compound; space group; method; remark; mean electron effective mass [m_e]
Rb2K2SrCa3Sb4; Fmm2, No. 42; r2SCAN; doubtful; 0.70